Compound, Space group, System, Functional, Remark, Result, experiment
BaMgO2, P4/nmm, "(100) surface, 5.9 Å film", MACE-MPA-0 (machine-learned potential), -, surface energy 0.9 J/m², -
Pb3SSeTe, P21/m, -, HSE, -, shortest distance between two atoms 2.655 Å, -
ZrNb4VIr2, "P-4m2, no. 115", -, AM05, doubtful: it includes the strain energy of another functional's geometry, formation energy -0.4 eV per atom, -
HfPt2Cu, "Pmmn, no. 59", -, MACE-MPA-0 (machine-learned potential), -, bulk modulus 194 GPa, -
HfPdZn4(110), "P4/mmm, no. 123", 10.6 Å thick, r2SCAN+SOC, -, density of states within about 0.2 eV of the Fermi level 0.497 states/eV per atom, -
Ga2GeSe, "I-42d, no. 122", -, mBEEF, -, volume 24 Å³ per atom, -
Ta2Sn2S7Se, P3m1, -, HSEsol, -, density of states within about 0.4 eV of the Fermi level 0.241 states/eV per atom, -
Ti2InS, "R3m, no. 160", "point defect O_{i}^×, 28-atom cell, μi = μi(pure element)", HSE, doubtful: it includes the strain energy of another functional's geometry, formation energy -2.8 eV, -
ScAg5, "P4/mmm, no. 123", "point defect Au_{Ag} (next to 10 Ag), 1 out of 20", HSE, -, density of states within about 0.4 eV of the Fermi level 0.351 states/eV per atom, -
titanium trisulphide, "P2_1/m, no. 11", "point defect La_{Ti}, 1 out of 8", DFT-LDA, doubtful: it includes the strain energy of another functional's geometry, substitution energy 0.2 eV, -
K4AgAuP2, "C2/m, no. 12", "point defect V_{Ag}^×, 32-atom simulation cell", r²SCAN, -, net spin moment of the cell 1 μB; largest spin moment on one atom 0.222 μB, -
ordered Ba2.5Sr0.5Zn3Ga, "P1, no. 1", widely separated impurity pair, BEEF-vdW, -, density of states within about 0.4 eV of the Fermi level 0.837 states/eV per atom, -
C54 RuAl2, -, "point defect Tc_{Ru}, 1 out of 8", mBEEF, doubtful: it includes the strain energy of another functional's geometry, substitution energy 1.0 eV, -
Nb2TiVS2O6, Amm2, -, AM05, -, density of states within about 0.4 eV of the Fermi level 0.419 states/eV per atom; spin polarisation near the Fermi level 73.17 %; largest spin moment on one atom 1.729 μB, -
HfPtPd2, "Cmcm, no. 63", "point defect V_{Hf}^×, 32-atom simulation cell", GGA-PBEsol, "doubtful: the average over energy may be far from the value at the Fermi level itself, and can even change the other way", density of states within about 0.4 eV of the Fermi level 0.523 states/eV per atom, -
Mg3Y3PtCuAl, P3, "neutral Y vacancy, 27-atom cell, from the pure elements", r2SCAN+SOC, doubtful: it includes the strain energy of another functional's geometry, formation energy 3.1 eV, -
ordered In0.8Ga0.2Te0.6Se0.4, "Cm, no. 8", "point defect V_{Te}^× (site 2 of 3), 30-atom cell, μi = μi(pure element)", vdW-DF-cx, doubtful: it includes the strain energy of another functional's geometry, formation energy 1.0 eV, -
Sc5AsSe4, Immm, "neutral Sc vacancy (site 2 of 3), 30-atom cell, from the pure elements", r²SCAN, -, formation energy 0.4 eV, -
NiBi2F8, "C2/m, no. 12", "2D form, 1L", BEEF-vdW, not the ground state, largest spin moment on one atom 1.697 μB, -
monostrontium ruthenate, "P6_3/mmc, no. 194", -, GGA-PBEsol, -, density of states within about 0.4 eV of the Fermi level 0.532 states/eV per atom; spin polarisation near the Fermi level 2.12 %; largest spin moment on one atom 0.323 μB, "SrRuO3 (perovskite, Pnma): ordered moment 1.4 μB (for Ru, neutron diffraction)"
Sr3Cu2In4(110), "C2/m, no. 12", 12.9 Å thick, AM05, "doubtful: the cells may differ in a second way, such as a distortion that only some of them made, so their differences needn't come from the stated change", work function 2.6 eV, -
Cs2SnCl6, P-3m1, "neutral Cl vacancy, 27-atom cell", r2SCAN+D3(BJ), -, calculated widest gap near the Fermi level 1.907 eV; calculated gap between filled and empty levels 0.702 eV, "undoped Cs2SnCl6 (vacancy-ordered double perovskite, Fm-3m): band gap 3.9 eV"
H2P2ZrO6, -, "point defect F_{O} in a sheet, 1 out of 18", GGA-PBEsol, doubtful, electron affinity 1.7 eV, -
Ir3Co4, R-3m, "(11-20) surface, 6.6 Å film", GGA-PBEsol, -, net magnetic moment 1.1 μB per atom, -
PdAgF4(100), "C2/m, no. 12", 14.3 Å thick, SOGGA, doubtful: it includes the strain energy of another functional's geometry, surface energy 0.2 J/m², -
BaCoNiP2(100), "I-4m2, no. 119", 7.6 Å thick, r²SCAN, -, surface energy 0.9 J/m², -
CaLaRu2Sn2, P4mm, -, HSE, -, density of states within about 0.4 eV of the Fermi level 0.398 states/eV per atom, -
Mg2Sc2Ag3, R-3m, "(0001) surface, 21.3 Å film", r²SCAN, -, work function 3.7 eV, -
GdPtP(11-20), "P-6m2, no. 187", 6.2 Å thick, GGA-PBEsol, -, mean distance to the nearest neighbour 2.545 Å; distance between the film's outermost nuclei 4.408 Å; shortest distance between two atoms 2.352 Å, -
MgZr3Co2(110), "P4/mmm, no. 123", 6.5 Å thick, GGA-PBEsol, -, largest spin moment on one atom 0.000 μB, -
TiAuZnGa, "Pmmm, no. 47", "point defect Ag_{Zn}, 1 out of 8", BEEF-vdW, -, density of states within about 0.4 eV of the Fermi level 0.661 states/eV per atom, -
Fe12CoNiPt2, "I4/mmm, no. 139", -, EAM (force field), -, shear modulus (Hill average) 81.91 GPa; Young's modulus (Hill average) 216.3 GPa; highest zone-centre vibration of the computed cell 322.8 cm⁻¹; energy of mixing from Fe6CoPt and Fe6NiPt in the P4/mmm structure 0.001 meV/atom; Poisson's ratio (Hill average) 0.320; longitudinal speed of sound in a polycrystal 5.402 km/s, -